| formula | space group | system | method | remark | result |
|---|---|---|---|---|---|
| V-Ni compound VNi3 | Pmmn | - | LDA (VWN) | - | DOS near EF (about ±0.2 eV) 0.838 states/eV per atom |
| ordered TaW4.5Mo0.5(10-10) | P-3m1 | 7.8 Å slab | r²SCAN | - | DOS near EF (about ±0.2 eV) 0.715 states/eV per atom |
| Ag-Cu-Zn compound AgCu5Zn4 | P4/mmm | (110) surface, 8.3 Å slab | GGA-PBEsol | doubtful: the cells may differ in a second way, such as a distortion that only some of them made, so their differences needn't come from the stated change | DOS near EF (about ±0.2 eV) 0.348 states/eV per atom |
| Y3PtZn3Si2 (yttrium platinum zinc silicide) | - | (10-10) slab, film thickness ~12 Å, plane indexed on the ordered lattice | GGA-PBEsol | - | DOS near EF (about ±0.2 eV) 0.501 states/eV per atom |
| Sc-Ir-Bi compound ScIrBi | F-43m | - | r²SCAN | - | DOS near EF (about ±0.2 eV) 0.809 states/eV per atom; mean magnitude of the group velocity on the Fermi surface 4.116 10⁵ m/s |
| La-Zn-Al compound LaZnAl | C2/m | - | GGA-PBEsol | - | DOS near EF (about ±0.2 eV) 0.509 states/eV per atom |
| S2SeY4(11-20) | R-3m | 3.8 Å slab | r²SCAN | - | DOS near EF (about ±0.2 eV) 0.873 states/eV per atom |
| Ca3Pt4Si2 | C2/m | (010) surface, 8.5 Å film | GGA-PBEsol | - | DOS near EF (about ±0.2 eV) 0.504 states/eV per atom |
| CuSnSb2 (copper tin antimonide) | I-42d | (110) surface, 10.9 Å slab | r²SCAN | - | DOS near EF (about ±0.2 eV) 0.321 states/eV per atom |
| Ti-Mn-Rh compound Ti4MnRh3 | P4/mmm | (110) surface, 6.3 Å slab | GGA-PBEsol | - | DOS near EF (about ±0.2 eV) 1.044 states/eV per atom |
| Pt-Pd compound PtPd5 | C2/m | (010) surface, 8.2 Å slab | TM | - | DOS near EF (about ±0.2 eV) 2.225 states/eV per atom |
| Ca-Ga compound Ca5Ga | P4/mmm | - | vdW-DF3-opt2 | - | DOS near EF (about ±0.2 eV) 1.004 states/eV per atom |